DFT results

Q: What does HSE06 at r2SCAN's lattice give for a substitutional As impurity paired with a substitutional N impurity in diamond cubic elemental silicon (space group #227) (charge 0, C3v symmetry)?
A: The ⟨d(N–Si)⟩ (defect N, 3 neighbors, 64-site cell, 1 k-point) is 1.832 Å.

Q: What does DFT (r2SCAN) give for N replacing C paired with S replacing C in 4H-carborundum (4H polytype, charge +1, Cs symmetry)?
A: The ⟨d(N–Si)⟩ (defect N, 3 neighbors, 96-site cell, 1 k-point) is 1.850 Å and the net integrated spin magnetization is 0 Bohr magnetons.